{"compound": "CH3CH/C49-TiSi2(021) (Si-terminated, a < c < b)", "method": "rev-vdW-DF2", "q_ads (Bader) [e]": -1.03, "ΔΦ_ads at an area of 1.36 nm² per adsorbate [eV]": -0.12, "top harmonic vibrational frequency of the adsorbed species [cm-1]": 2990}
{"compound": "SiMe2(NMe2)2 adsorbed on fluorinated monoclinic ZrO2(-111), with 18.0 F per nm²", "system": "coverage 0.75 per nm², intact", "method": "r²SCAN+rVV10", "remark": "the surface is metastable, as it has a lower form; a bond of the surface opens", "adsorbate net charge from Bader analysis [e]": 0.31, "E_vac(after adsorption) − E_vac(before adsorption) [eV]": -2.51}
{"compound": "alpha-quartz SiO2", "system": "C–C defect pair (C_{Si}–C_{Si}), charge +1, C1 symmetry, local vibrational mode: the 3rd highest of 5", "method": "DFT-r2SCAN", "fraction of the mode's kinetic energy on the defect C atom that is farther from its nearest O": 0.66, "squared amplitude of the normalised mass-weighted eigenvector on one O atom at a distance of 1.28 Å from the defect C": 0.13, "squared amplitude of the normalised mass-weighted eigenvector on one O atom at a distance of 1.29 Å from the defect C": 0.12, "squared amplitude of the normalised mass-weighted eigenvector on one O atom at a distance of 1.27 Å from the defect C": 0.05, "angle of the vibration direction to the c-axis for the defect's carbon atom with the greater distance to its nearest oxygen neighbor [°]": 64}
{"compound": "one Zn atom filling a single Rh vacancy 4.3 Å beneath the Al/Rh-terminated (110) facet of RhAl", "method": "BEEF-vdW on rescaled rev-vdW-DF2 geometries", "remark": "the same calculation in rev-vdW-DF2 missed its lab check on pure metals", "energy to replace one rhodium atom with zinc using the elemental solids as reservoirs [eV]": 2.62}